At the HSE06-D3(BJ)//r²SCAN+rVV10 level, the reaction CH3* + H* → CH4(g) (recombinative desorption) at two neighbouring top atoms (Si-CH3 and Ge-H) on H/Si(111) surface, H-covered everywhere but the reaction site (surface cell area 1.15 nm²) (remark: r2SCAN+rVV10 missed its lab check on barriers; a state with two lone dangling bonds may have a lower, spin-polarized form) shows an activation barrier of 2.87 eV and a reverse barrier (from the adsorbed products) of 1.14 eV.

According to r²SCAN+rVV10, the reaction AsH3 → AsH2* + H* (with the H going to the surface's O, opening one of the surface's Si-O bonds) on methylated amorphous SiO2 with 2.8 Si-CH3/nm² and 1.4 OH/nm² (model of SiOCH) (1.45 nm² surface unit cell) (remark: this method missed its lab check on barriers; a lower path may exist; one patch of a glass that a learned potential made; the slab may have a lower form) has an activation barrier (from the adsorbed state) of 2.67 eV and a transition-state energy (relative to the separated reactants) of 2.30 eV.

At the rev-vdW-DF2//r²SCAN+rVV10 level, the reaction N-H* + HfCl4 → N-HfCl3* + HCl (first ligand exchange) on β-Si3N4(10-10) surface with 4.5 NH2/nm² and 4.5 NH/nm² (surface cell area 1.32 nm²) (remark: r2SCAN+rVV10 missed its lab check on barriers) shows an activation barrier (from the adsorbed state) of 0.44 eV, a transition-state energy (relative to the separated reactants) of -1.42 eV, a reverse barrier (from the adsorbed products) of 0.39 eV and an overall barrier (largest rise from any state to a later one, desorption included) of 1.44 eV.

At the rev-vdW-DF2//r²SCAN+rVV10 level, the reaction Ru(EtCp)(NC4H4) → Ru(NC4H4)* + EtCp* (Ru(EtCp)(NC4H4) = (ethylcyclopentadienyl)(pyrrolyl)ruthenium) on monoclinic ZrO2(-111), hydroxylated (4.5 bridging OH per nm²) (1.33 nm² surface unit cell) (remark: r2SCAN+rVV10 missed its lab check on barriers) shows an activation barrier (from the adsorbed state) of 3.01 eV and a transition-state energy (relative to the separated reactants) of 1.58 eV.

According to ωB97M-V//r²SCAN+rVV10, the reaction O-H* + HfCp(OMe)3 → O-Hf(C5H5)(OMe)2* + MeOH (HfCp(OMe)3 = (cyclopentadienyl)trimethoxohafnium) on amorphous Al2O3 with 7.2×10¹⁴ OH/cm² (1.11 nm² surface unit cell) (remark: r2SCAN+rVV10 missed its lab check on barriers; a lower path may exist; one patch of a glass that a learned potential made; the slab has a lower form) has an activation barrier (from the adsorbed state) of 0.32 eV and a transition-state energy (relative to the separated reactants) of -1.79 eV.

At the RPBE//r²SCAN+rVV10 level, the etch step (*Si)SiF3 + H2O(g) → *SiH + SiF3(OH)(g) (H2O breaking the last Si-Si back bond; once the site has reacted with 2 F2) on Si(111):F (1 F per top Si) (1.15 nm² supercell) (remark: r2SCAN+rVV10 missed its lab check on barriers; an adsorbed atom starts beneath the surface; other bonds change too) shows an activation barrier (from the adsorbed state) of 0.59 eV, a transition-state energy (relative to the separated reactants) of 0.73 eV and an overall barrier (largest rise from any state to a later one, desorption included) of 0.73 eV.

At the rev-vdW-DF2//r²SCAN+rVV10 level, the etch step (*C)3SiH + H2O(g) + H2O(g) → (*C)3Si(OH) + H2(g) + H2O(g) (H2O replacing H, with a second H2O as the proton's relay) on 4H-SiC(0001) slab whose top-layer Si atoms are each capped with a single H (0.98 nm² supercell) (remark: r2SCAN+rVV10 missed its lab check on barriers; on the hexagonally stacked one of this polytype's two terraces) shows an activation barrier (from the adsorbed state) of 1.28 eV, a transition-state energy (relative to the separated reactants) of 0.84 eV and a reverse barrier (from the adsorbed products) of 2.02 eV.

At the optB88-vdW//r²SCAN+rVV10 level, the reaction OH* + EtOH → OEt* + H2O (EtOH = ethanol) on TiN(111) covered by a complete O layer continuing the N sublattice, with H on one third of the O atoms (0.93 nm² surface unit cell) (remark: r2SCAN+rVV10 missed its lab check on barriers) shows an activation barrier (from the adsorbed state) of 2.37 eV and a transition-state energy (relative to the separated reactants) of 1.53 eV.